DFT results

## monoclinic Sn4Ni3Au (space group C2/m)
GGA-PBE results
⟨d⟩ from the Ni site to its 8 NNs: 2.649 angstrom